## GdPd2Si (Pnma), (001) surface, 8.3 Å film
r²SCAN results
surface energy: 1.50 J/m2

## Sc6RuGe2 (P-62m), (10-10) surface, 12.5 Å film
r²SCAN results
surface energy: 1.26 J/m2